DFT results

V2S3 in R-3c was studied in hybrid DFT (HSE06), where its calculated bandgap equals 0.0 eV.
Ni3Au4 in I4/mmm (-2.4% uniaxial strain along [100]) was studied in EAM (force field), where its energy difference ΔE with respect to the unstrained lattice equals 1.717 meV per atom and its uniaxial tensile stress (negative in compression) equals -1.723 GPa.
Nb2CrRu in #225 was studied in DFT (LDA) (remark: doubtful), where its mean magnitude of the group velocity on the Fermi surface equals 3.472 10⁵ m/s.
Within hybrid DFT (HSE06), 2H-ScCuO2 in P63/mmc (+1.5% uniaxial strain along [0001], other dimensions held) is found to have an average distance from each atom to its closest neighbor of 1.927 Å, a distance from copper to the closest atom in its first coordination shell of 1.859 Å and a maximum first-shell bond length around copper of 1.859 Å.
Hf3Pt2PdAl3 in #189 was studied in DFT (r2SCAN), where its density of electronic states g(E) within roughly 0.2 eV on either side of the Fermi level equals 0.259 states/eV per atom.
VNbO5 in #129 (+0.75% [100] uniaxial strain) was studied in HSE06+D3(BJ), where its calculated minimum direct band gap equals 2.767 eV.
Pt4Ni3Ga in #139 was studied in DFT-PBEsol, where its average volume per atom equals 13 Å³/atom.
BaMg2P2O8 in #147 (-3% (0001) biaxial strain) was studied in rSCAN, where its electron effective mass m* equals 0.52 m_0.
ZnCdSeTe in #156 was studied in DFT-PBEsol, where its average volume per atom equals 28 Å³/atom.
Rh2Zn3Pt3 in #21 was studied in PET-OMAD-S (machine-learned potential), where its formation enthalpy equals -0.3 eV atom⁻¹.
Au2CdSiS3Se in Cm was studied in DFT-PBEsol, where its formation enthalpy equals -0.3 eV atom⁻¹.
Within PET-OMAD-S (machine-learned potential), Mo3SiC in #63 (remark: doubtful: the cell is unstable against strain in DFT) is found to have a Hill-averaged shear modulus G_H of 84.65 GPa, an E_Hill of 227.2 GPa, a ν_VRH of 0.342, a polycrystalline longitudinal sound velocity of 6.436 km/s, an isotropic aggregate V_S of 3.155 km/s and a Debye characteristic temperature from elastic data of 450.9 K.
Within DFT (r2SCAN), Ga2Al5Sb7 in R3m is found to have a hole eff. mass (directional harmonic avg.) of 0.161 m_0.
MnCr6Ga6 in #71 was studied in PET-OMat-S (machine-learned potential), where its lowest zone-centre optic mode frequency (negative when imaginary) equals 37.85 cm⁻¹.
LiNbO3-type MgTiO3 in R3c (+1.5% uniaxial strain along [1-100]) was studied in rigid-ion Morse (force field), where its energy difference ΔE with respect to the unstrained lattice equals 1.908 meV per atom and its uniaxial tensile stress (negative in compression) equals 3.955 GPa.
Within DFT (r2SCAN), Ti3Co4Ag in P3m1 is found to have a density of electronic states g(E) within roughly 0.2 eV on either side of the Fermi level of 0.848 states/eV per atom, a spin polarization near E_F of -32.02 % and a largest on-site spin moment of 1.954 μ_B.
NaZnGa2 in #63 was studied in MACE-MPA-0 (machine-learned potential), where its bulk modulus equals 37 GPa.
B6P3AsSb2 in #156 was studied in r2SCANh, where its calculated minimum direct band gap equals 1.970 eV.
LaCu2BiO2Te2 in #35 was studied in M05, where its E_onset (α = 10 μm⁻¹) equals 2.844 eV, its optical reflectance for 589 nm light equals 29.28 %, its 589 nm refractive index equals 3.358, its extinction coefficient at 589 nm equals 0.035, its 193 nm refractive index equals 2.786 and its extinction coefficient at 193 nm equals 1.928.
PdNi3B2 in #42 (-2% [100] uniaxial strain) was studied in DFT (r2SCAN), where its maximum first-shell bond length around nickel equals 2.221 Å and its mean transverse strain ε_trans equals 0.609 %.
Ni2CoAl3 in P4/mmm (on the lattice of Pt2CoAl3) was studied in MACE-MPA-0 (machine-learned potential), where its Hill-averaged shear modulus G_H equals 48.53 GPa, its E_Hill equals 122.1 GPa, its elastic constant C11 equals 161.8 GPa, its elastic constant C12 equals 43.53 GPa, its elastic constant C13 equals 66.84 GPa and its elastic constant C33 equals 93.83 GPa.
Within rVV10, Ge8H24N6NiO4 in #2 is found to have an average volume per atom of 12 Å³/atom.
InCuO in P21/m was studied in MACE-MPA-0 (machine-learned potential) (remark: doubtful: it relaxed to a cell whose proportions differ from the given one's by over 8%), where its average volume per atom equals 18 Å³/atom.
EuPt in P63/mmc was studied in HISS, where its calculated bandgap equals 0.0 eV.